DFT results

| Crystal | Space group | Functional | Mean atomic volume [Å3/atom] |
|---|---|---|---|
| At5I3Pb4 | Cm | r2SCAN+rVV10 | 43.8 |
| Al2Cu2SeTe3 | C2 | CAM-B3LYP | 26.5 |